First-principles data

At the PBEsol+DMFT level, Nb2Cu3Al (P63/mmc) shows a maximum dynamically screened moment of a d shell in the paramagnetic state of 0.421 μB, a maximum equal-time d-shell moment of 1.806 μB and a m*/m_band of 1.219.